Simulation summary

* AbC/BcA-stacked ZrSSe over PtSe2 (Se, Zr and S planes from the bottom up), stacking sequence read from the bottom up, capital letters denote anions, lattice-matched by strain: rev-vdW-DF2 with spin-orbit coupling (remark: not checked against measurements) valence band edge Ev relative to the upper vacuum level (at fractional position 0.21 along the line from Γ to K) -5.655 eV, VBM weight on layer 1 from the bottom 88 %, VBM weight on layer 2 from the bottom 12 %, conduction band edge at M with respect to the vacuum level above the slab -5.343 eV, contribution of layer 1 from the bottom to the conduction band minimum 1 %, contribution of layer 2 from the bottom to the conduction band minimum 99 %
* bilayer of PtSSe (Se-Pt-S from the bottom) on H-MoTe2 in AbA CbA stacking, stacking sequence read from the bottom up, capital letters denote anions, lattice-matched by strain: r2SCAN+rVV10 (remark: not checked against measurements) valence band maximum at the K point with respect to the top-surface vacuum level -5.979 eV, VBM weight on layer 1 from the bottom 99 %, VBM weight on layer 2 from the bottom 1 %, conduction-band minimum (CBM) located 0.73 of the way from Γ to K, measured from the upper-surface vacuum level -4.913 eV, contribution of layer 1 from the bottom to the conduction band minimum 13 %, contribution of layer 2 from the bottom to the conduction band minimum 87 %
* bilayer of GaSe-type GaInS2 (S-In-Ga-S from the bottom) on GaSe in AbbA BccB stacking, stacking sequence read from the bottom up, capital letters denote anions, lattice-matched by strain: LDA (remark: not checked against measurements) energy of the valence band top measured from the vacuum level above -5.575 eV, conduction band edge Ec relative to the vacuum level on the upper side -4.369 eV
* HfSe2-supported HfSSe layer (S-Hf-Se upward) in AbC AcB registry, stacking sequence read from the bottom up, capital letters denote anions, lattice-matched by strain: HSE06 on r2SCAN+rVV10 geometries (remark: not checked against measurements) Ev(Γ) vs. top-surface vacuum level -6.030 eV, VBM weight on layer 1 from the bottom 100 %, VBM weight on layer 2 from the bottom 0.00 %, conduction band edge at M with respect to the vacuum level above the slab -4.879 eV, contribution of layer 1 from the bottom to the conduction band minimum 80 %, contribution of layer 2 from the bottom to the conduction band minimum 20 %
* CuAlP2S6 monolayer with the CuInP2S6 prototype structure, relaxed from polar initial geometry, dipole pointing upward: PBEsol (remark: not checked against measurements; another form is lower than the polar one) energy of the valence band top measured from the vacuum level above -5.677 eV, conduction band edge Ec relative to the vacuum level on the upper side -3.464 eV
* antiparallel bilayer of WGe2N4 in AbBcBbA BaAcAaB stacking, stacking notation starts at the bottom, capitals mark anions: HSE06 on r2SCAN+rVV10 geometries (remark: not checked against measurements) Ev(Γ) vs. top-surface vacuum level -5.488 eV, VBM weight on layer 1 from the bottom 50 %, VBM weight on layer 2 from the bottom 50 %, vacuum-aligned CBM at K (top-side vacuum reference) -3.837 eV, contribution of layer 1 from the bottom to the conduction band minimum 50 %, contribution of layer 2 from the bottom to the conduction band minimum 50 %
* bilayer of GaSe-type Ga2SSe (S-Ga-Ga-Se from the bottom) on ZrS2 in AbC AbbA stacking, stacking sequence read from the bottom up, capital letters denote anions, lattice-matched by strain: HSE06 on r2SCAN+rVV10 geometries (remark: not checked against measurements) valence band edge Ev relative to the upper vacuum level (at fractional position 0.17 along the line from Γ to K) -6.330 eV, VBM weight on layer 1 from the bottom 11 %, VBM weight on layer 2 from the bottom 89 %, conduction band edge at M with respect to the vacuum level above the slab -4.903 eV, contribution of layer 1 from the bottom to the conduction band minimum 99 %, contribution of layer 2 from the bottom to the conduction band minimum 1 %
* PtSSe-on-GaS heterobilayer in the AbbA CbA stacking, PtSSe planes S-Pt-Se bottom to top, stacking sequence read from the bottom up, capital letters denote anions, lattice-matched by strain: HSE06 on r2SCAN+rVV10 geometries (remark: not checked against measurements) valence band edge Ev relative to the upper vacuum level (at fractional position 0.23 along the line from Γ to K) -5.713 eV, VBM weight on layer 1 from the bottom 47 %, VBM weight on layer 2 from the bottom 53 %, E_CBM − E_vac(top) at 0.46 of the way from Γ to M -3.847 eV, contribution of layer 1 from the bottom to the conduction band minimum 3 %, contribution of layer 2 from the bottom to the conduction band minimum 97 %
* monolayer PtSe2 on a polar monolayer of CuGaP2Se6, √3×√3 on 1×1 cells, rotated by 30°, the polar layer strained to fit, the polar layer's dipole towards PtSe2, which lies on its side with the Cu: optB86b-vdW (remark: not checked against measurements) energy of the valence band top measured from the vacuum level above -5.613 eV, conduction band edge Ec relative to the vacuum level on the upper side -4.636 eV
* monolayer GaSe-type AlSe on a polar monolayer of CuInP2Se6, √3×√3 on 1×1 cells, rotated by 30°, the polar layer strained to fit, the polar layer's dipole away from GaSe-type AlSe, which lies on its side without the Cu: rev-vdW-DF2 with spin-orbit coupling (remark: not checked against measurements) valence band maximum relative to the vacuum above, at Γ in the supercell's folded zone -5.846 eV, VBM weight on layer 1 from the bottom 100 %, VBM weight on layer 2 from the bottom 0.00 %, conduction band edge Ec at the supercell Γ point with respect to the vacuum above the slab -5.019 eV, contribution of layer 1 from the bottom to the conduction band minimum 97 %, contribution of layer 2 from the bottom to the conduction band minimum 3 %
* a bilayer of WSiGeN4 (N-Si-N-W-N-Ge-N from the bottom) in AbBcBbA BaAcAaB stacking, sites lettered from the bottom, anions in capitals: HSE06 on r2SCAN+rVV10 geometries (remark: not checked against measurements) Ev(Γ) vs. top-surface vacuum level -5.839 eV, VBM weight on layer 1 from the bottom 2 %, VBM weight on layer 2 from the bottom 98 %, vacuum-aligned CBM at K (top-side vacuum reference) -4.210 eV, contribution of layer 1 from the bottom to the conduction band minimum 100 %, contribution of layer 2 from the bottom to the conduction band minimum 0.00 %
* AbBcA BaCcB-stacked bilayer In2S3 (α-In2Se3 structure) with the tetrahedral sides facing outward, out-of-plane pressure of 2 GPa, stacking labeled bottom to top, anions in uppercase: LDA (remark: not checked against measurements; a layer's own planes slip at some shifts, so it may keep its form only by symmetry) energy of the valence band top measured from the vacuum level above -5.262 eV, conduction band edge Ec relative to the vacuum level on the upper side -4.582 eV
* ZrS2-supported HfSSe layer (S-Hf-Se upward) in AbC BaC registry, stacking sequence read from the bottom up, capital letters denote anions, lattice-matched by strain: r2SCAN+rVV10 (remark: not checked against measurements) Ev(Γ) vs. top-surface vacuum level -6.149 eV, VBM weight on layer 1 from the bottom 0.00 %, VBM weight on layer 2 from the bottom 100 %, conduction band edge at M with respect to the vacuum level above the slab -5.332 eV, contribution of layer 1 from the bottom to the conduction band minimum 99 %, contribution of layer 2 from the bottom to the conduction band minimum 1 %
* bilayer of GaSe-type Ga2SSe (Se-Ga-Ga-S from the bottom) on GaSe in AbbA BaaB stacking, stacking sequence read from the bottom up, capital letters denote anions, lattice-matched by strain: LDA (remark: not checked against measurements) energy of the valence band top measured from the vacuum level above -5.908 eV, conduction band edge Ec relative to the vacuum level on the upper side -4.224 eV
* an NbOI2-type monolayer of NbOI2, at +4% strain along the metal-oxygen chain axis with the other axis held, relaxed from a polar start: HSE06 on r2SCAN+rVV10 geometries (remark: not checked against measurements) valence band maximum relative to the vacuum above (at X) -5.936 eV, vacuum-aligned CBM at Y (top-side vacuum reference) -3.816 eV
* 4-layer GaS slab in the AbbA/CaaC/AbbA/BaaB stacking order, stacking notation starts at the bottom, capitals mark anions: rev-vdW-DF2 with spin-orbit coupling (remark: not checked against measurements) valence band edge Ev relative to the upper vacuum level (at fractional position 0.07 along the line from Γ to K) -5.927 eV, VBM weight on layer 1 from the bottom 14 %, VBM weight on layer 2 from the bottom 37 %, VBM weight on layer 3 from the bottom 36 %, VBM weight on layer 4 from the bottom 13 %, CBM at Γ vs. vacuum (top surface) -4.175 eV
* 2D SnSiSe2 (SnS prototype), top Si+Se, bottom Sn+Se, relaxed from a polar initial structure: PBEsol (remark: not checked against measurements; another form is lower than the polar one) energy of the valence band top measured from the vacuum level above -4.673 eV, conduction band edge Ec relative to the vacuum level on the upper side -4.148 eV
* parallel bilayer of GaSe-type InS in AbbA BccB stacking, stacking notation starts at the bottom, capitals mark anions: HSE06 on r2SCAN+rVV10 geometries (remark: not checked against measurements) valence band edge Ev relative to the upper vacuum level (at fractional position 0.18 along the line from Γ to K) -6.659 eV, VBM weight on layer 1 from the bottom 52 %, VBM weight on layer 2 from the bottom 48 %, CBM at Γ vs. vacuum (top surface) -4.364 eV, contribution of layer 1 from the bottom to the conduction band minimum 47 %, contribution of layer 2 from the bottom to the conduction band minimum 53 %
* bilayer ZnBr2 on SnSe2 (CdI2-type, parallel, AbC BcA), stacking sequence read from the bottom up, capital letters denote anions, lattice-matched by strain: optB86b-vdW (remark: not checked against measurements) energy of the valence band top measured from the vacuum level above -5.914 eV, conduction band edge Ec relative to the vacuum level on the upper side -5.279 eV
* a bilayer of PtSSe (S-Pt-Se from the bottom) on SnS2 in AbC BcA stacking, sites lettered from the bottom, anions in capitals, strained to a common lattice: HSE06 on r2SCAN+rVV10 geometries (remark: not checked against measurements) valence band edge Ev relative to the upper vacuum level (at fractional position 0.31 along the line from Γ to K) -5.995 eV, VBM weight on layer 1 from the bottom 14 %, VBM weight on layer 2 from the bottom 86 %, conduction band edge at M with respect to the vacuum level above the slab -4.193 eV, contribution of layer 1 from the bottom to the conduction band minimum 98 %, contribution of layer 2 from the bottom to the conduction band minimum 2 %
* 6-layer MoS2 in the AbA CaC AbA BcB AbA BcB stacking sequence, stacking notation starts at the bottom, capitals mark anions: optB86b-vdW (remark: not checked against measurements) energy of the valence band top measured from the vacuum level above -5.526 eV, conduction band edge Ec relative to the vacuum level on the upper side -4.587 eV
* bilayer of GaSe-type In2SeTe (Se-In-In-Te from the bottom) in AbbA BaaB stacking, stacking notation starts at the bottom, capitals mark anions: r2SCAN+rVV10 (remark: not checked against measurements) valence band edge Ev relative to the upper vacuum level (at fractional position 0.15 along the line from Γ to K) -5.374 eV, VBM weight on layer 1 from the bottom 60 %, VBM weight on layer 2 from the bottom 40 %, CBM at Γ vs. vacuum (top surface) -4.136 eV, contribution of layer 1 from the bottom to the conduction band minimum 35 %, contribution of layer 2 from the bottom to the conduction band minimum 65 %
* bilayer of BiTeCl (Te-Bi-Cl from the bottom) in AbC AcB stacking, stacking notation starts at the bottom, capitals mark anions: LDA (remark: not checked against measurements) energy of the valence band top measured from the vacuum level above -6.908 eV, conduction band edge Ec relative to the vacuum level on the upper side -5.892 eV
* monolayer boron phosphide on a polar monolayer of α-In2Se3-type Ga2Se3, 2×2 on √3×√3 cells, rotated by 30°, the polar layer strained to fit, the polar layer's dipole away from boron phosphide, which lies on its sixfold side: optB86b-vdW (remark: not checked against measurements) energy of the valence band top measured from the vacuum level above -5.339 eV, conduction band edge Ec relative to the vacuum level on the upper side -4.686 eV
* an α-In2Se3-type monolayer of AlInSSe2 (Se-Al-S-In-Se from the bottom), the polar form is the one with its fourfold metal below, in the reversed form with its fourfold metal above, on the polar form's lattice: PBEsol (remark: not checked against measurements) energy of the valence band top measured from the vacuum level above -5.174 eV, conduction band edge Ec relative to the vacuum level on the upper side -3.732 eV
* α-In2Se3-type monolayer of In2Se2Te (Se-In-Se-In-Te from the bottom), polarization-flipped form with the fourfold metal on top, at the lattice of the polar form with the fourfold metal at the bottom: r2SCAN+rVV10 (remark: not checked against measurements) top of the valence band at 0.36 of the distance from Γ to M referred to the vacuum level above -5.284 eV, CBM at Γ vs. vacuum (top surface) -3.520 eV
* a parallel bilayer of CdI2-type CaCl2 in AbC BcA stacking, sites lettered from the bottom, anions in capitals: rev-vdW-DF2 with spin-orbit coupling (remark: not checked against measurements) valence band edge Ev relative to the upper vacuum level (at fractional position 0.19 along the line from Γ to K) -8.160 eV, VBM weight on layer 1 from the bottom 50 %, VBM weight on layer 2 from the bottom 50 %, conduction band edge at M with respect to the vacuum level above the slab -2.738 eV, contribution of layer 1 from the bottom to the conduction band minimum 50 %, contribution of layer 2 from the bottom to the conduction band minimum 50 %